First-principles data

the BiW–hafnium oxide interface was studied in r²SCAN with HSE06 band edges (remark: a learned potential made the glass; doubtful), where its hole barrier equals 3.678 eV.
Within r²SCAN+rVV10, Fm-3m zirconia(110) (distorted by relaxation) on an Im-3m tantalum(110) substrate (remark: this method missed its lab check) is found to have a static permittivity of the film's bulk crystal along the normal of 37.8 and an electronic permittivity of the film's bulk crystal along the normal of 5.33.
Within r²SCAN+rVV10 with dielectric-dependent hybrid r²SCAN band edges, F-43m zinc selenide (100) deposited on P-4m2 Ga2AsP(001) [zincblende (100)], coincidence cell 4 (remark: not checked against measurements) is found to have a valence offset (film less substrate) of -0.60 eV and a conduction offset (film less substrate) of 0.31 eV.
P21/m NbSe3(10-1) on Fd-3m C(110) was studied in r²SCAN+rVV10, where its shortest distance across equals 2.05 Å.
Within r²SCAN+rVV10, a titanium(10-11) contact to antimonene monolayer (remark: the sheet didn't stay whole) is found to have a unrelaxed work of separation of 3.714 J/m², a spacing of 1.967 Å, a work function of the contact of 4.137 eV and a change of vacuum level on adding the sheet of 0.092 eV.
Within r²SCAN+rVV10, Fm-3m silver chloride (100) on a Fm-3m germanium telluride (100) substrate is found to have a work of separation of 0.49 J/m², a shortest distance across of 2.89 Å and an interface dipole of 0.46 eV.
gallium nitride with a Sc0.9B0.1O1.5 overlayer was studied in dielectric-dependent PBE0 (remark: a learned potential made the glass), where its computed insulator gap equals 6.050 eV.
I4/mmm zirconium dihydride (101) on an I4/mmm Sr3Ti2O7(001) substrate was studied in r²SCAN+rVV10, where its shortest distance across equals 2.05 Å and its interface dipole equals 2.46 eV.
Within r²SCAN with HSE06 band edges, the Pd3Ti–hafnium oxide interface (remark: a learned potential made the glass; doubtful) is found to have a hole barrier of 3.633 eV.
I4/mmm SrGa4(112) on a Fm-3m lead sulfide (100) substrate was studied in r²SCAN+rVV10 (remark: this method failed a lab check: work of separation), where its work of separation equals 0.82 J/m².
the YIn3–4H-SiC(000-1) interface was studied in r2SCAN, where its interface energy equals 1.56 J/m².
amorphous SiO2/largely crystalline HfO2 with an oxide layer of 50% B and 50% Y was studied in r2SCAN (remark: a learned potential made the glass), where its threshold shift equals -0.194 V, its added thickness equals 2.341 Å and its energy per cation from its crystalline oxide equals -0.055 eV.
amorphous Mg0.8B0.2O0.8N0.2 on Ge was studied in dielectric-dependent PBE0 (remark: a learned potential made the glass; this method failed its lab check), where its computed insulator gap equals 5.044 eV.
P4/nmm neodymium oxybromide (001) on a Pnnm iron diphosphide (101) substrate was studied in r²SCAN+rVV10, where its work of separation equals 0.34 J/m², its shortest distance across equals 3.06 Å and its interface dipole equals -0.49 eV.
P4/mmm TiAl(101) on P-1 In4Sn3O12(001) was studied in r²SCAN+rVV10, where its shortest distance across equals 1.75 Å and its interface dipole equals -0.42 eV.
SiO2/Si(111) abrupt interface with La substituted for Si (at a coverage of 0.49 × 10¹⁴ atoms cm⁻²) was studied in r2SCAN (remark: includes band bending; an idealized interface; this method failed its lab check), where its potential step from the dopant (rise of SiO2's bands against Si's) equals 0.25 eV.
monolayer Bi2Te3 on Y(0001) was studied in r²SCAN+rVV10 (remark: the sheet didn't stay whole), where its unrelaxed work of separation equals 3.782 J/m², its spacing equals 2.17 Å, its work function of the contact equals 3.369 eV and its change of vacuum level on adding the sheet equals 1.141 eV.
Within r²SCAN+rVV10, Pm-3m ErMg(110) on a P63/mcm pentatitanium trisilicide (10-10) substrate is found to have a work of separation of 3.02 J/m², a shortest distance across of 2.81 Å and a contact potential of 0.21 eV.
Within r²SCAN+rVV10, Pm-3m TiIr3(100) on Pnma MoO3(100) (remark: this method failed a lab check: work of separation) is found to have a work of separation of 2.21 J/m².
Within r²SCAN+rVV10, P4mm barium titanate (110) (distorted by relaxation) on a P42/mnm iridium oxide (100) substrate (remark: this method missed its lab check) is found to have an electronic permittivity of the film along the normal of 5.63.
C in place of Si at the interface of NiSi(001) on Si(001) (1.12×10¹⁴ per cm²) was studied in HSE06 (remark: another sort of site lies lower; the contact is strongly strained; an idealized interface; the same calculation in r2SCAN failed its lab check), where its energy relative to the main interface site (in place of Si, in the interior of Si) equals 1.02 eV, its energy relative to the main interface site (in place of Si, in the third atomic layer of Si) equals 0.51 eV, its energy relative to the main interface site (in place of Si, in the second atomic layer of Si) equals 0.00 eV and its energy relative to the main interface site (in place of Si, in the interior of NiSi) equals 3.53 eV.
the crystalline V3HfN4–hafnium oxide interface, with 4.5 interfacial O atoms per nm² was studied in r²SCAN with HSE06 band edges (remark: a learned potential made the glass; doubtful), where its hole barrier equals 3.025 eV.
P21/c tricalcium tungstate (001) deposited on Fm-3m lithium selenide (110) was studied in r²SCAN+rVV10 with HSE06 band edges, where its valence offset (film less substrate) equals -2.45 eV and its conduction offset (film less substrate) equals -1.51 eV.
the molybdenum–β-Ga2O3(001) interface was studied in r²SCAN with HSE06 band edges (remark: this method failed its lab check), where its electron barrier equals 0.47 eV and its hole barrier equals 3.72 eV.
Within r2SCAN, the molybdenum monoboride–aluminum antimonide (110) interface is found to have an interface energy of 1.45 J/m².
Within r²SCAN+rVV10 with HSE06 band edges, monolayer PtS2 on WSi2(110) (remark: the sheet didn't stay whole; this method failed a lab check: a barrier's change between two contacts, against spectra) is found to have an electron barrier of 1.453 eV and a hole barrier of 1.197 eV.
F-43m zinc selenide (110) deposited on I-42d zinc germanium arsenide (110) was studied in r²SCAN+rVV10 with HSE06 band edges (remark: not checked against measurements), where its valence offset (film less substrate) equals -1.02 eV and its conduction offset (film less substrate) equals 0.30 eV.
Within dielectric-dependent PBE0, gallium nitride with an Al0.8Zn0.2O1.4 overlayer (remark: a learned potential made the glass) is found to have a computed insulator gap of 6.454 eV.
a Pnnm copper diselenide (101)/P4/nmm PrSF(001) stack was studied in r²SCAN+rVV10 with HSE06 band edges (remark: this method failed a lab check: a barrier's change between two metals on one substrate; 4f levels left out), where its electron barrier equals 0.65 eV and its hole barrier equals 1.42 eV.
Within r2SCAN, hydrogen interstitial at the interface between type-A CoSi2(111) and Si(111) (at a coverage of 1.95 × 10¹⁴ atoms cm⁻²) (remark: the contact is strongly strained; an idealized interface; this method failed its lab check) is found to have a segregation energy (from the interior of Si) of -0.83 eV, a segregation energy (from the interior of CoSi2) of 0.01 eV and a partition energy (inside CoSi2 less inside Si) of -0.84 eV.
Within r²SCAN with hybrid band edges, amorphous Al0.6Ga0.4O1.5 on 4H-SiC (remark: a learned potential made the glass; this method failed a lab check: barrier for electrons) is found to have an electron barrier of -0.139 eV.
Al_(Ge,Si) at the NiSi0.5Ge0.5(10-1)/Si0.5Ge0.5(111) interface (at a coverage of 1.88 × 10¹⁴ atoms cm⁻²) was studied in r2SCAN (remark: a nearly equal site gives another shift; an idealized interface; this method failed its lab check), where its energy relative to the main interface site (in place of Ge, in the interior of Si0.5Ge0.5) equals 1.30 eV, its energy relative to the main interface site (in place of Si, in the interior of Si0.5Ge0.5) equals 1.25 eV, its energy relative to the main interface site (in place of Si, in the sixth atomic layer of Si0.5Ge0.5) equals 1.23 eV, its energy relative to the main interface site (in place of Si, in the third atomic layer of Si0.5Ge0.5) equals 1.09 eV, its energy relative to the main interface site (in place of Si, in the first atomic layer of Si0.5Ge0.5) equals 0.83 eV and its energy relative to the main interface site (in place of Si, in the first atomic layer of NiSi0.5Ge0.5) equals 0.04 eV.